Calculated properties

Task: estimate the harmonic transition-state theory on optB88-vdW//rev-vdW-DF2 result for Ru(acac)2(CO)2(ads) → Ru(CH3C(O)CHC(CH2)O)(acac)(CO)2(ads) + H(ads) on B-precovered Ru(10-15) (10.6 B/nm²) (1.69 nm² cell, acac: acetylacetonate) (remark: the same calculation in rev-vdW-DF2 missed its lab check on clean surfaces' barriers; the search may have missed a lower arrangement of the layer; may be too fast, as any rise to the separated fragments isn't counted).
Answer: log10 of the probability of reaction per surface impingement from the gas at 300 °C 0.0

Q: What does harmonic transition-state theory on rev-vdW-DF2 give for the dissociation step Mo(CO)6(ad) → Mo(CO)5(ad) + CO(ad) on Mo(110) precovered with 9.1 × 10¹⁴ CO/cm² (surface cell area 1.75 nm²) (remark: this method missed its lab check on clean surfaces' barriers; any barrier to entering the layer is left out; may be too fast, as any rise to the separated fragments isn't counted)?
A: The decadic logarithm of the reactive sticking coefficient at 300 °C in the absence of blocking by the layer is 0.0.